First-principles data

[r2SCAN meta-GGA] a-InGaZnO4 (cooling rate 3 K/ps), O atom (bonded to 1 In, 1 Ga and 1 Zn; 3.64 Å from the defect) at interstitial H (charge +1; as a hydroxyl; nearest metals Ga at 2.3 Å, Ga at 2.4 Å, In at 2.6 Å, Ga at 3.0 Å and Ga at 3.0 Å) (remark: not checked against measurements; a learned potential made the glass; without the cell's charged background, about 0.2 eV higher per unit of positive charge; with the core hole its sign may differ): initial-state O 1s core-level shift (CLS) from the mean O binding energy in the defect-free film = -0.17 eV, initial-state O 1s core-level binding energy shift relative to the same atom in the defect-free structure = 0.07 eV
[r2SCAN+rVV10//rev-vdW-DF2] Pt(111) with adsorbed CH4 (remark: the same calculation in rev-vdW-DF2 missed its lab check): adsorption energy, with more negative values meaning stronger binding = -0.21 eV
[r2SCAN meta-GGA] W5Si3 (I4/mcm), interstitial Si (remark: not checked against measurements): effective energy of formation of the defect at 300 °C, stoichiometric crystal = 5.44 eV
[B2GP-PLYP-D3(BJ)//ωB97X-D3(BJ)] gaseous PdF2, name: palladium difluoride (remark: not checked against measurements; a ground state's spin is unsure): vertical ionisation energy (VIE) = 11.56 eV, adiabatic ionization potential = 11.42 eV, vertical electron affinity EA_v = 3.32 eV, EA_adiab = 3.58 eV
[PW6B95-D3(BJ)//ωB97X-D3(BJ)] reactant complex of the gas-phase ligand exchange MoOCl3 + SiH3N(CH3)2 → MoO(N(CH3)2)Cl2 + SiH3Cl, calculated as a doublet (remark: not checked against measurements): H − H(separated reactants) at 298 K = -111.8 kJ/mol
[rev-vdW-DF2] the reaction Mo((CH3)3CN)2(N(CH3)2)* → Mo((CH3)3CN)2* + N(CH3)2* on Si-terminated tetragonal MoSi2(112) (remark: the barrier may be too low, as DFT didn't follow the whole path): Mo-N bond length in the transition state (breaking bond) = 2.98 angstrom, ν_imag of the transition state (magnitude, slab frozen) = 40 1/cm, net Bader charge of the adsorbate at the transition state = -1.10 e, zero-point vibrational energy correction to the forward reaction barrier = -0.06 eV
[HSE06 on r2SCAN geometries] amorphous In-Ga-Zn oxide (In:Ga:Zn = 2:2:1), Ga atom (bonded to 4 O at 1.82 to 1.89 Å) (the lower in coupling of 2 such), defect-free, quenched sample 7 (remark: such values missed their lab check; a learned potential made the glass): ⁷¹Ga QCC (C_Q) = -10.1 MHz
[HSE06 hybrid DFT] monoclinic hafnium oxide (P21/c, no. 14), N_O-N_O complex, charge +3, spin 1/2, on the O site with 3 Hf at a mean 2.08 Å and the O site with 3 Hf at a mean 2.08 Å, about C1 symmetry, nucleus: O with 4 Hf at 2.14 to 2.26 Å, 2.98 Å from the atom with the most spin: oxygen-17 hyperfine interaction tensor eigenvalue closest to zero = -0.67 MHz, intermediate-magnitude principal value of the ¹⁷O hyperfine tensor = -0.70 MHz, ¹⁷O A-tensor eigenvalue of largest magnitude = -7.09 MHz, core correction A1c to the ¹⁷O Fermi-contact hyperfine coupling = 1.59 MHz
[HSE06-D3(BJ) on r2SCAN+rVV10 geometries] one Ne atom on free-standing monolayer 1T-HfS2 with one S vacancy in the upper face, translocation transition state: calculated Γ-point band gap (47-atom sheet supercell) = 0.39 eV
[PBEsol + a Boltzmann size-effect model] D022-TiGa3, monocrystalline, zero surface specularity, mean over crystallographic orientations (remark: not checked against measurements; its bulk resistivity comes from a calculation that missed its lab check): thin-film resistivity at 295 K and 5 nm thickness = 24.7 uOhm cm, thin-film resistivity at 295 K and 10 nm thickness = 18.3 uOhm cm, thin-film resistivity at 295 K and 20 nm thickness = 14.8 uOhm cm, thin-film resistivity at 295 K and 50 nm thickness = 12.7 uOhm cm
[HSE06 on r2SCAN+rVV10 geometries] ilmenite SmScO3, unstressed R-3 structure (remark: not checked against measurements; the ilmenite-type cell's phonons weren't tested; 4f levels left out): calculated band gap Eg = 5.8 eV
[r2SCAN ΔSCF on r2SCAN+rVV10 geometries] clean (111) surface of copper, Mo atom (in Cl3MoO; bonded to O and 3 Cl, and to 3 Cu of the surface) of reacted MoOCl4 (split into Cl3MoO (on Cu) and Cl (on Cu)), θ = 1.14 nm⁻² (remark: not checked against measurements; other products may be lower; less sure for a transition metal in a compound): shift in molybdenum 3d5/2 binding energy, after addition of the substrate's work function before adsorption, from that of molybdenum bonded to O and 4 Cl in MoOCl4 vapour = -6.22 eV, initial-state part of the Mo 3d5/2 shift (relative to Mo bonded to O and 4 Cl in gaseous MoOCl4, after adding the adsorbate-free surface's work function) = -2.87 eV, final-state (screening) part of the Mo 3d5/2 shift (relative to Mo bonded to O and 4 Cl in gaseous MoOCl4, after adding the adsorbate-free surface's work function) = -3.35 eV